Simulation summary

With r2SCAN with HSE06 band edges, we obtain for a N_O center in monoclinic F1 O3 Se1 Y1 (P2₁/m) (Wyck. 2e, frac. coords 0.08 0.25 0.48, defect's lowest-energy growth limit) a formation energy with Fermi level in mid gap of 3.81 eV.